First-principles data

| Crystal | Symmetry | Case | Method | Remark | Result |
|---|---|---|---|---|---|
| ordered inverse spinel O4TiZn2 | - | vanadium substituting for Ti, 1-in-4 replacement | DSH | - | computed occupied-unoccupied gap 4.906 eV; total magnetic moment per cell 1 Bohr magnetons; maximum local spin moment 1.006 Bohr magnetons |
| tetragonal AlGa2InSb4 | P-4m2 | neutral Al-on-Sb antisite (next to 2 Ga and 2 In), 32-atom supercell | r2SCAN+rVV10 | - | computed occupied-unoccupied gap 0.000 eV |
| monoclinic AsGa2In3Sb4 | C2 | Ge substituting for Ga (site 2 of 2), 1-in-6 replacement | optPBE-vdW | - | computed occupied-unoccupied gap 0.000 eV |
| Sc3Al3N2O6 | C2/m | neutral Sc vacancy (6-fold site), 28-atom cell | RS-DDH | - | computed occupied-unoccupied gap 1.589 eV; total magnetic moment per cell 1 Bohr magnetons; maximum local spin moment 0.679 Bohr magnetons |
| BaCuO6I | P312 | S substituting for O, 16.7% S | DD-r2SCANH | - | computed occupied-unoccupied gap 2.383 eV; total magnetic moment per cell 2 Bohr magnetons; maximum local spin moment 0.999 Bohr magnetons |
| rhombohedral AlIn6P5Sb2 | R3m | S substituting for P (site 2 of 5), doped with 20% sulfur | PBE0-1/3 | doubtful: the moment doesn't fit the electron count, so bands are partly filled on this k-mesh | computed occupied-unoccupied gap 0.000 eV; total magnetic moment per cell 0.778 Bohr magnetons; maximum local spin moment 0.160 Bohr magnetons |
| monoclinic MoO6W | Pm | Cl substituting for O (site 1 of 6), 1-in-24 replacement | rev-vdW-DF2 | - | computed occupied-unoccupied gap 0.000 eV |
| HfSn4S3Se7 | P3m1 | neutral H interstitial, 45-atom cell | r2SCAN+rVV10 | - | computed occupied-unoccupied gap 0.000 eV |
| ilmenite NiO3Ti | - | Sn substituting for Ni, doped with 25% tin | GGA-PBEsol | not the ground state | computed occupied-unoccupied gap 0.254 eV |
| Sr2PtNiO6 | R-3 | neutral O vacancy, 40-atom cell | r²SCAN | - | computed occupied-unoccupied gap 0.045 eV |
| V2CdCl6 | C2/m | Cr substituting for V, 1 in 6 | DD-r2SCANH | not the ground state | computed occupied-unoccupied gap 3.821 eV; total magnetic moment per cell 19 Bohr magnetons; maximum local spin moment 3.793 Bohr magnetons |
| CuF3 | - | neutral F vacancy in a sheet, 32-atom supercell | HSE | doubtful: two programs disagree under PBEsol | computed occupied-unoccupied gap 0.855 eV; total magnetic moment per cell 15 Bohr magnetons; maximum local spin moment 1.285 Bohr magnetons |
| scheelite-type CaMoO4 | I41/a | Al substituting for Mo, doped with 12.5% aluminum | HISS | - | computed occupied-unoccupied gap 1.119 eV; total magnetic moment per cell 3 Bohr magnetons; maximum local spin moment 0.632 Bohr magnetons |
| monoclinic Ba2Bi2Zn | C2/c | - | r2SCAN+SOC | - | computed occupied-unoccupied gap 0.000 eV |
| CdZnO2 | P-4m2 | Hg substituting for Zn, 1 in 8 | BEEF-vdW | - | computed occupied-unoccupied gap 0.000 eV |
| orthorhombic AsNb6P7Ta2 | Amm2 | Mo substituting for Nb (site 4 of 4), 1-in-12 replacement | GGA-PBEsol | - | computed occupied-unoccupied gap 0.000 eV |
| chalcopyrite CuInSe2 | - | Zn substituting for Cu, 1-in-10 replacement | GGA-PBEsol | - | computed occupied-unoccupied gap 0.000 eV |
| trigonal AlGa7Se5Te3 | P3m1 | Cl substituting for Se (site 2 of 5), 1-in-15 replacement | r2SCAN+D3(BJ)-ATM | - | computed occupied-unoccupied gap 0.000 eV |
| rhombohedral AlAs4In6Sb3 | R3m | neutral Sb vacancy (next to 1 Al and 3 In), 42-atom supercell | HSE | - | computed occupied-unoccupied gap 0.000 eV |
| Pb7SnS6Se2 | P2/m | neutral Se vacancy, 32-atom cell | r2SCAN+SOC | - | computed occupied-unoccupied gap 0.000 eV |
| monoclinic CuI6Zr | C2 | neutral Zr vacancy, 32-atom supercell | HSE06+D3(BJ) | - | computed occupied-unoccupied gap 0.021 eV; total magnetic moment per cell 2 Bohr magnetons; maximum local spin moment 0.368 Bohr magnetons |
| Ga5Al3N7P | P3m1 | Fe substituting for Ga (site 2 of 5), 20% Fe | SOGGA11 | doubtful: the moment doesn't fit the electron count, so bands are partly filled on this k-mesh | computed occupied-unoccupied gap 0.000 eV |
| SnSiGe2 | P-4m2 | Ga substituting for Si (site 2 of 2), 1 in 6 | LDA | - | computed occupied-unoccupied gap 0.000 eV |
| CsCrVCl6 | P312 | - | SCAN+rVV10 | - | computed occupied-unoccupied gap 0.839 eV |